Calculated properties

(101) face of α-cristobalite SiO2 carrying 4.9 NH2 per nm², etch step (*O)3SiF + HF(g) + NH3(g) → (*O)2SiF2 + *OH + NH3(g) (HF breaking the Si-O back bond, with NH3 as the proton's relay), periodic slab with a lateral area of 1.63 nm² by RPBE//r²SCAN+rVV10 (remark: not checked against measurements; the surface is metastable, as it has a lower form) → simultaneous adsorption energy of both reactant molecules (below zero when bound) -0.57 eV, energy of the separated products relative to the separated reactants 0.40 eV, reaction energy E_rxn (separated reactants to separated products, best of the sites sampled) -0.11 eV, reaction energy from separated reactants to adsorbed products 0.54 eV
(0001) face of beta-Si3N4 carrying 6.0 NH2 and 6.0 NH groups per square nanometer, etch step (*N)2SiF2 + HCl(g) + NH3(g) → (*N)SiClF2 + *NH + NH3(g) (HCl breaking the Si-N back bond, with NH3 as the proton's relay; once the site has reacted with 1 HF; the site also has a dative bond to *NH2), periodic slab with a lateral area of 1.50 nm² by HSE06-D3(BJ)//r²SCAN+rVV10 (remark: not checked against measurements; a proton is already shared or passed in the adsorbed state) → simultaneous adsorption energy of both reactant molecules (below zero when bound) -1.66 eV
(110)-oriented silicon in which every top surface atom carries one H atom, etch step (*Si)(*SiH)2Si(OH) + H2O(g) + NH3(g) → (*SiH)2Si(OH)2 + *SiH + NH3(g) (H2O breaking the Si-Si back bond, with NH3 as the proton's relay), periodic slab with a lateral area of 1.25 nm² by HSE06-D3(BJ)//r²SCAN+rVV10 with a ωB97M-V cluster correction (remark: not checked against measurements) → simultaneous adsorption energy of both reactant molecules (below zero when bound) -0.81 eV, energy of the separated products relative to the separated reactants -0.54 eV, reaction energy from separated reactants to adsorbed products -0.71 eV, desorption energy of the gas-phase product 0.17 eV
GaN(10-10), with one F on each top Ga and one H on each top N, etch step *GaF + *NH + HF(g) + H2O(g) → *GaF-F + *NH-H + H2O(g) (HF splitting its H-F bond over GaF and NH, with H2O as the proton's relay), 0.99 nm² cell by HSE06-D3(BJ)//r²SCAN+rVV10 (remark: not checked against measurements) → simultaneous adsorption energy of both reactant molecules (below zero when bound) -1.26 eV, energy of the separated products relative to the separated reactants 0.92 eV, reaction energy from separated reactants to adsorbed products 0.24 eV, desorption energy of the gas-phase product 0.68 eV